Calculated properties

Task: estimate the LDA result for HfO2 (polar orthorhombic, No. 29) doped with Y and Nb on 6.25% and 6.25% of the cation sites respectively ((001) film at +2% biaxial strain, one quasi-random Hf28Y2Nb2O64 cell, uniform polarization reversal through the tetragonal structure) (remark: not checked against measurements; the tetragonal structure is no minimum here, so the path may pass by others).
Answer: energy of the reversed state relative to the start, with the dopants left in place -2.8 meV per formula unit and spontaneous polarization (half the charge switched along c) 50.1 μC/cm²

Q: What does HSE06 give for a Ta_Hf-Ca_Hf pair in monoclinic hafnium oxide (charge -2, spin 1/2, about C1 symmetry, nucleus: O with 3 Hf at 2.09 to 2.29 Å and 1 Ta at 2.26 Å, 2.26 Å from the atom with the most spin)?
A: The principal ¹⁷O hyperfine value (smallest in size) is 2.78 MHz, the principal ¹⁷O hyperfine value (middle in size) is 4.92 MHz, the principal ¹⁷O hyperfine value (largest in size) is -7.66 MHz and the core-polarization part of the isotropic ¹⁷O hyperfine coupling is 1.47 MHz.

Q: What does ωB97M-V//ωB97X-D3(BJ) give for the gas-phase reaction Rh(Me-amd)(CO)2 + CH4 → RhH(Me-amd)(CH3)(CO)2 (Me-amd: N,N'-dimethylacetamidinate) (remark: this method missed its lab check on activation energies)?
A: The activation enthalpy at 298 K (from separated reactants, singlet path) is 160.2 kJ/mol.

Q: What does PBEsol give for the band of the symmetric Mo-Si stretch of SiH bonded to three Mo (one mode per cell) at the reacting site after the step SiH4 → SiH3* + H* on bare Mo(110) (1.1 nm² cell) (remark: the product may have lower forms)?
A: The mean length of the stretching bonds is 2.528 Å.

Q: What does r2SCAN with HSE06 band edges + a polaron self-interaction correction give for the point defect Sr_Ge in rutile germanium dioxide (space group P42/mnm) (in the growth that favours it most, with chemical potentials relative to the elements of -6.12 eV for Sr and -3.25 eV for Ge) (remark: not converged with the cell's size; not checked against measurements)?
A: The formation energy with Fermi level at valence band top (charge -1) is 9.26 eV.

Q: What does one-shot HSE06 on r2SCAN+rVV10 orbitals and geometries give for a free-standing (001) film of 5 cation layers cut from θ (C2/m) Al2O3 (indexed on a 11.8 × 2.9 × 5.6 Å cell, bare) (remark: not checked against measurements)?
A: The surface energy (mean of both faces) is 1.76 J/m2 and the energy relative to the bulk α (corundum, R-3c) phase is 421.3 meV per cation.

Task: estimate the HISS result for an O vacancy near the interface of HfO2 on GaN(0001) (0.8 Å into the amorphous HfO2 from interface 1, the Ga face, (0001), of GaN against HfO2, at a site bonded to 1 Ga + 2 Hf) (remark: one site in one model; one charge is only metastable; the glass itself may hold the carrier; includes a wider rearrangement of the stack; not converged with the cell's size; the same calculation in HSE06 missed its lab check).
Answer: transition level above valence band of GaN (0/-1) 5.02 eV and transition level above valence band of GaN (0/-2) 4.91 eV

Q: What does PBEsol + Kubo-Greenwood give for Cu randomly substituted for Ir in cubic iridium (space group Fm-3m) (5.8 per 100 lattice sites, atoms at rest, averaged over directions)?
A: The residual resistivity is 20.6 μΩ cm and the residual resistivity per defect concentration is 3.6 μΩ cm per % of sites.

Task: estimate the r2SCAN result for the (10-10) surface plane of hexagonal silicon (space group P63/mmc) (hexagonal-diamond structure, 19.9 Å slab, relaxed in the 1×1 cell, cut between atomic planes 2.21 Å apart, for the Si atom 1.16 Å below the outermost atom).
Answer: outward displacement from the bulk site 0.02 Å, lateral displacement from the bulk site 0.06 Å, Bader charge 0.07 e and shortest Si-Si distance 2.304 Å

Q: What does ωB97M-V/SMD//B3LYP-D4 give for the intermediate in the aqueous cleavage of the Ti-N bond of Ti(OH)3-NHTi(OH)3 (a cluster model of the oxidised surface of a nitride of Ti) by F⁻ (3 further explicit waters, etchant at 1 mol/L, a path on which the metal first binds the new group; at this point: with the bond whole and a new group other than water on the metal)?
A: The Ti-F Wiberg bond order (new bond) is 0.60.

Task: estimate the r2SCAN+rVV10 result for a wurtzite-type Al0.86B0.14N(0001) capacitor with Si-terminated CoSi2(111) electrodes at zero bias (8 cation planes thick, ordered alloy with zigzag chains of the rarer cation, fluorite-type CoSi2 strained to fit the film, abrupt single-domain model, at the interface that the polarization points away from) (remark: not checked against measurements; the electrode is strained by up to 7.1%; an electrode reconstructed).
Answer: areal density of contacts from the film's Al to the electrode's Co 3.6 per nm², shortest length of contacts from the film's Al to the electrode's Co 2.80 Å and mean length of contacts from the film's Al to the electrode's Co 2.87 Å

Task: estimate the ωB97M-V//r2SCAN+rVV10 result for SF6 adsorbed on the clean Cu2O(111) surface (coverage 0.81 per nm², intact) (remark: not checked against measurements; at best metastable, as a reacted form is lower in r2SCAN+rVV10).
Answer: adsorption energy (negative if bound) -0.30 eV

Task: estimate the r2SCAN ΔSCF on HSE06 geometries result for an O atom (bonded to 2 Si at 1.62 to 1.70 Å and 1 Hf at 2.42 Å; 2.5 Å from the defect's centre; 0.9 Å into the amorphous SiO2 from the SiO2/HfO2 interface nearest the channel's upper face) at an O vacancy (charge 0; 1.6 Å into the amorphous SiO2 from the SiO2/HfO2 interface nearest the channel's upper face) in a stack of HfO2/SiO2 gate stack on Si(001) (remark: atoms' shifts narrowly missed their lab check; one small model of the interface).
Answer: core-level O 1s binding-energy shift (relative to the same atom without the defect) 1.99 eV

Q: What does HSE06 give for O substituting for N near the interface of SiO2 on Si3N4 (0.5 Å into the amorphous Si3N4 from interface 2, at a site bonded to 3 Si) (remark: one site in one model; this method missed its lab check)?
A: The vertical level above valence band of amorphous Si3N4 (charge 0 to -1) is 3.81 eV, the relaxation energy after the vertical transition (charge 0 to -1) is 1.16 eV, the vertical level above valence band of amorphous Si3N4 (charge -1 to 0) is 1.39 eV, the relaxation energy after the vertical transition (charge -1 to 0) is 1.26 eV and the mass-weighted displacement ΔQ between the charge states (0/-1) is 2.8 amu^½ Å.

Q: What does HSE06 give for a Sn_Ga-Mn_Ga pair in gallium nitride (charge +1, spin 2, about C1 symmetry, nucleus: N with 2 Ga at 1.94 to 1.95 Å, 1 Sn at 2.02 Å and 1 Mn at 2.06 Å, 2.06 Å from the atom with the most spin)?
A: The principal ¹⁴N hyperfine value (smallest in size) is 4.11 MHz, the principal ¹⁴N hyperfine value (middle in size) is 4.79 MHz, the principal ¹⁴N hyperfine value (largest in size) is 6.82 MHz and the core-polarization part of the isotropic ¹⁴N hyperfine coupling is -0.61 MHz.

Q: What does r2SCAN+rVV10//rev-vdW-DF2 give for the SiH3N(CH3)2* → N(CH3)2* + SiH3* step on Si-terminated tetragonal-phase MoSi2(112) at a (CH3)3CN pre-coverage of 2.4 nm⁻² (1.65 nm² cell) (remark: the same calculation in rev-vdW-DF2 missed its lab check on clean surfaces' barriers; DFT didn't follow the whole path; it binds differently on the clean surface; the clean surface's cell may differ in width)?
A: The energy of the transition state less that on the clean surface, both relative to the gas is 1.62 eV.